When the (100) surface of Pd4Ag3Ga in I4/mmm (10.4 Å film) is calculated with HSEsol, the computed band gap is 0.00 eV.

When the (110) surface of Zr5NiZn4 in P4/mmm (9.2 Å film) is calculated with DFT-HSE06, the computed band gap is 0.00 eV.

We ran DFT-HSE06 on AlSb in P6₃/mmc, #194 and found that its computed band gap is 0.00 eV. Measurements on AlSb (sphalerite, F-43m) find a band gap of 1.58 eV (300 K, indirect).

We ran DFT-HSE06 on Sc₃Ti₃Zn₇ in R3m, #160 and found that its computed band gap is 0.00 eV.